When diffusion of the pair of substitutional Ti and a vacancy on Rh sites along the Σ5 (310)[001] symmetric tilt grain boundary in CsCl-type RhAl is calculated with PBEsol (remark: not checked against measurements; a path might leave an antisite behind; may depend on the cell's width; not relaxed in its magnetic state), the migration barrier along the easiest direction, referenced to bulk is -2.29 eV and the migration barrier in the easiest direction minus the bulk's, plus the segregation energy is -4.00 eV.

We ran PBEsol on diffusion of the pair of substitutional Cl and a vacancy on Cu sites along the Σ5 (310)[001] symmetric tilt grain boundary in θ-CuAl2 (remark: not checked against measurements; a path might leave an antisite behind; the defect's lowest form includes an antisite, and might come apart; a lower path may exist) and found that its migration barrier along the easiest direction, referenced to bulk is 0.21 eV and its migration barrier in the easiest direction minus the bulk's, plus the segregation energy is -0.81 eV.

We ran PBEsol on diffusion of the interstitial B along the Σ5 (210)[001] symmetric tilt grain boundary in fluorite NiSi2 (remark: not checked against measurements; a path might leave an antisite behind; some host atoms leave their sites in the lowest form) and found that its migration barrier along the easiest direction, referenced to bulk is 1.64 eV and its migration barrier in the easiest direction minus the bulk's, plus the segregation energy is -1.66 eV.

When diffusion of the B interstitial or interstitialcy along the Σ19 (331)[1-10] symmetric tilt grain boundary in diamond-cubic Si (net charge 0 e) is calculated with HSE06 (remark: not checked against measurements; a filled level lies in the conduction band, so the defect's own charge may not be the cell's), the migration barrier along the easiest direction, referenced to bulk is 0.91 eV and the migration barrier in the easiest direction minus the bulk's, plus the segregation energy is -0.18 eV.